crystal; symmetry; system; functional; remark; result
reduced-density amorphous InGaZnO₄ (ρ = 5.24 g cm⁻³); -; "O atom (neighbours Zn at 1.90 Å (which has 3 O), Ga at 1.96 Å (5 O), In at 2.23 Å (5 O), In at 2.49 Å (5 O); 3.26 Å from the defect) at an O vacancy (charge +2; the missing O was bonded to 1 Ga and 2 Zn; nearest metals Zn at 2.1 Å, Zn at 3.1 Å, Zn at 3.3 Å, Zn at 3.4 Å and In at 3.4 Å)"; r²SCAN with a full core hole; "such values missed their lab check; a learned potential made the glass; includes a lasting rearrangement of the glass"; "chemical shift of the O K absorption edge onset vs. the same atom with the defect absent -0.35 eV; centre-of-gravity shift of the O K-edge absorption spectrum with respect to the same atom in the defect-free cell -0.08 eV"
NiSi; No. 62; sulfur trapped by the nickel vacancy, S next to 4 Si and 1 Ni; r2SCAN; -; "QTAIM atomic charge q(S) -1.40 e; volume of the S atom's Bader basin 17.6 Å^3"
AlMe3 adsorbed on Si0.5Ge0.5(100)-(2×1), with one H on each dimer atom; -; coverage 0.82 per nm², intact; RPA+rSE@PBEsol//r²SCAN+rVV10; "not checked against measurements; one random arrangement of the alloy; counts from the monomer, though the vapour can be largely dimers; at best metastable, as a reacted form is lower in r2SCAN+rVV10"; binding energy to the surface (negative if bound) -0.57 eV
reaction Ru(EtCp)2(g) + 1/2 [AlCl3]2(g) + 13/2 H2(g) → RuAl(s) + 7 C2H4(g) + 3 HCl(g); -; -; RPBE//rev-vdW-DF2; this method missed its lab check, putting depositions too far uphill; "reaction energy without zero-point or thermal corrections 3.07 eV; ΔrG at 200 °C, pi = 1 bar for every gas 1.04 eV; ΔrG at 300 °C, pi = 1 bar for every gas 0.51 eV; ΔrG at 400 °C, pi = 1 bar for every gas 0.02 eV"